- rhombohedral In₂GaN₃ (R3), neutral V_Ga defect (site 2 of 2), 24-atom host supercell, chemical potentials taken from the elemental phases: r2SCAN E_form 7.20 eV